Calculated properties

Within r²SCAN+U, Ba10MnRu4O20 (space group I4/mmm) is found to have an EFG Vzz (Mn) of -0.73 ×10²¹ V/m², an EFG asymmetry parameter η at the Mn site of 0.00, a size of the Mn NMR quadrupolar coupling CQ of 5.82 MHz and a highest NQR transition frequency for Mn of 1.75 MHz.
Within r2SCAN, Sc2MgN (space group Cmcm) is found to have a distance between the nearest scandium and nitrogen atoms of 2.20 angstrom and a minimum Mg–Mg interatomic distance of 2.82 angstrom.
Zn2NbZr3 (space group Cmmm, #65) was studied in r2SCAN, where its volume equals 19.1 Å³/atom.
Al4CuBa2Si3 (space group P-4m2, #115) was studied in r2SCAN, where its L* (CIELAB colour) equals 78, its CIELAB a* (+ red, − green) equals 1, its b* value equals -2 and its C*ab equals 2.
MnCoIO6 (space group P-31c, #163) was studied in r²SCAN+U shifted to the HSE06 gap, where its refractive index perpendicular to the c axis at 589 nm equals 2.31 and its c-axis refractive index at 589 nm equals 2.14.
K3NdP2O8 (space group P21/m, #11) was studied in r2SCAN, where its enthalpy of formation equals -2.81 eV/atom.
Within r²SCAN+rVV10 shifted to the HSE06 gap, C13H10O4S2 (space group P21/m, #11) is found to have an index of refraction for b-polarized light (589 nm) of 1.60, a n(589 nm) at 5° from the a axis of 1.99 and a refractive index approximately perpendicular to (001) at a wavelength of 589 nm of 2.32.
Ag5PTe6 (space group C2/m, #12) was studied in HSE06, where its calculated bandgap energy equals 0.00 eV.